Computed values

- Ti4GaC3 (P63/mmc): r2SCAN meta-GGA calculated VBM–CBM gap 0.00 eV
- Ni$_{2}$Nb$_{2}$Si$_{3}$Ge (P4mm, #99), on the lattice of Ni2Mo2Si3Ge: optPBE-vdW calculated VBM–CBM gap 0.00 eV
- In2Ga3Al3As8 (P3m1), -1.6% biaxial strain in the (10-10) plane: r2SCAN meta-GGA calculated VBM–CBM gap 0.72 eV
- As2SSe2 (C2/m), at 0.5 GPa: r2SCAN+D4 calculated VBM–CBM gap 0.79 eV; vs experiment: As2SSe2 (amorphous) at ambient pressure: optical gap 1.62 eV (298 K, glass; edge at 15% transmission, 0.178 cm thick (absorption about 8 cm-1), optical transmission)